First-principles data

Crystal & Space group & System & Functional & Remark & Surface energy σ [J m-2] \\
\hline
AgAl & C2/m & (100) surface, 8.2 Å film & r2SCAN+D3(BJ)+SOC & doubtful: it includes the strain energy of another functional's geometry & 1.43 \\